DFT results

We ran HSE12s on As2CoW (P63/mmc) and found that its calculated energy gap is 0.0 eV.

When Ba2GaZn (Imm2) is calculated with r2SCAN+SOC, the avg. Fermi velocity v_F is 3.810 10⁵ m/s.

When AgO6Sr2W (C2/m) (+1.2% uniaxial deformation along [001]) is calculated with AM05, the density of states N(E) averaged over approximately E_F ± 0.2 eV is 0.318 states/eV per atom.

When Al2AsP (R3m) (ε_biax = -1.6% in the (10-10) plane) is calculated with DFT (PBEsol), the calculated E_g (direct) is 2.004 eV.

When δ-Al3Pd2 (P-3m1) is calculated with HSE06 hybrid DFT, the mean atomic volume is 16 Å3/atom.

We ran HSE03 on Al3Ni2Rh (P3m1) and found that its mean atomic volume is 13 Å3/atom.

When TaCo3Al2 (P4/mmm) is calculated with DFT-LDA, the ΔH_f is -0.5 eV per atom.

We ran r2SCAN meta-GGA on HfN2Zn (P3m1) and found that its ΔH_f is -1.2 eV per atom.

When TeO2Cl2 (P4/mmm) is calculated with rev-vdW-DF2 (remark: doubtful: two programs disagree under rev-vdW-DF2), the density of states N(E) averaged over approximately E_F ± 0.2 eV is 0.209 states/eV per atom.

When Ge2Mn6ScSn4 (P6/mmm) is calculated with DFT (PBE), the maximum local spin moment is 2.270 μB.

When MgPb2S4Zn (Pm) (using the Pb2MgZnSe4 cell parameters) is calculated with DFT (PBEsol) (remark: doubtful: a control may not isolate what it is meant to, or may not be quite as described), the effective mass of electrons is 0.53 m_0.

We ran SCAN on BMg2Pt4 (Cmmm) (under 6 GPa) and found that its calculated energy gap is 0.0 eV.